Simulation summary

Rh2FeIn (space group Fm-3m), transition: Curie
functional: PBE force theorem, mean field
Curie temperature TC in the mean-field approximation (force theorem): 601 K

lithium yttrium bromide Li3YBr6 (space group C2/m)
functional: r²SCAN+rVV10
highest zone-centre vibrational wavenumber excluding the longitudinal-optical (LO) shift: 304 1/cm
frequency of the most intense Raman mode in the 120–400 cm⁻¹ range: 175 1/cm
absolute Raman efficiency of the dominant line in the 120–400 cm⁻¹ window: 74.9 10⁻⁹ per cm and steradian
total Raman dS/dΩ (non-LO modes, 120–400 cm⁻¹): 99.0 10⁻⁹ per cm and steradian
area of the most intense Raman band in the 120–400 cm⁻¹ range as a percentage of the full-spectrum area: 30 %

Li2Pd3Cu intermetallic (space group P-3m1)
functional: r²SCAN
calculated E_gap: 0.0 eV

barium rhodium tin antimonide BaRhSn2Sb (space group I4mm)
functional: r²SCAN
formation energy: -0.7 eV/atom

Ba2Cd intermetallic (space group I4/mmm), wavelength: 633, thickness: 10
functional: r²SCAN
smallest principal value of ħω_p: 3.08 eV
R at 633 nm: 58 %
−ε1/ε2 at 633 nm: 0.72
CIELAB lightness: 77
a* (+ red, − green): 3
colour coordinate b*: 4

LiBeGe (space group F-43m)
functional: isotropic Eliashberg theory in PBEsol
isotropic Migdal–Eliashberg critical temperature: 2.9 K

scandium titanium molybdenum carbide ScTiMo2C4 (space group R-3m)
functional: r²SCAN
volume: 11 Å³/atom

K2Li2HfTe4 (space group C2/m)
functional: r²SCAN
volume: 30 Å³/atom

PbSb2S4 (space group R-3m)
functional: HSE06
volume: 27 Å³/atom

Cu3Te2Se (space group Pmm2)
functional: r²SCAN+rVV10
magnetic moment per atom: 0.0 μB per atom

ThPt3 intermetallic (space group Pm-3m)
functional: r²SCAN
formation energy: -1.1 eV/atom

AgInGeSe4 (space group I-4)
functional: r²SCAN
ρ: 5.15 g/cm3
energy above the lowest-energy combination of other phases: 10 meV per atom
atomization energy per atom: 3.19 eV/atom